Calculated properties

[rVV10] TeSe2 (space group C2/m, No. 12), -1% [001] uniaxial strain: energy relative to the unstrained cell = 0.379 meV/atom, uniaxial stress, positive in tension = -0.436 GPa
[MACE-MPA-0 (machine-learned potential)] Cu2GeSSe2 (space group Cmc21, No. 36), +2.4% (010) biaxial strain, out-of-plane dimension fixed: energy relative to the unstrained cell = 9.574 meV/atom, mean in-plane stress, positive in tension = 2.864 GPa
[DFT (r2SCAN)] YSi2 (space group P6/mmm), +1.6% uniaxial strain along [0001] (remark: doubtful): energy relative to the unstrained cell = 1.920 meV/atom
[DFT (r2SCAN)] LaPdGe2Si (space group I4mm), +1% biaxial strain in the (100) plane (remark: doubtful): energy relative to the unstrained cell = 0.951 meV/atom
[SG4] Ag2HgGeSe2Te2 (space group Fmm2, No. 42), +1.5% [100] uniaxial strain: energy relative to the unstrained cell = 0.570 meV/atom, uniaxial stress, positive in tension = 0.440 GPa
[DFT (r2SCAN)] AuSiAs (space group R3m, No. 160), -1.5% [11-20] uniaxial strain: energy relative to the unstrained cell = 1.695 meV/atom, uniaxial stress, positive in tension = -1.625 GPa
[DFT (r2SCAN)] Zn4SSe2Te (space group I-42m), -2% uniaxial strain along [001]: energy relative to the unstrained cell = 1.436 meV/atom, uniaxial stress, positive in tension = -0.967 GPa
[DFT (LDA)] Cs2SnCl2I2 (space group I4/mmm, No. 139), (100) in-plane biaxial strain of +0.8%: energy relative to the unstrained cell = 0.678 meV/atom, mean in-plane stress, positive in tension = 0.344 GPa
[rigid-ion Morse (force field)] normal spinel magnesium aluminum oxide, +2.4% [111] uniaxial strain: energy relative to the unstrained cell = 5.124 meV/atom, uniaxial stress, positive in tension = 7.359 GPa
[DFT (r2SCAN)] tellurium trioxide (space group R-3c, No. 167), -3% (0001) biaxial strain, out-of-plane dimension fixed: energy relative to the unstrained cell = 16.30 meV/atom, mean in-plane stress, positive in tension = -7.596 GPa
[SevenNet-0 (machine-learned potential)] IrPdO4 (space group Cmmm, No. 65), (001) in-plane biaxial strain of +1.5%: energy relative to the unstrained cell = 2.893 meV/atom, mean in-plane stress, positive in tension = 2.779 GPa
[SevenNet-l3i5 (machine-learned potential)] Si4GeSn3 (space group Cm, No. 8), -3% uniaxial deformation along [100], cell otherwise fixed: energy relative to the unstrained cell = 7.606 meV/atom, uniaxial stress, positive in tension = -3.200 GPa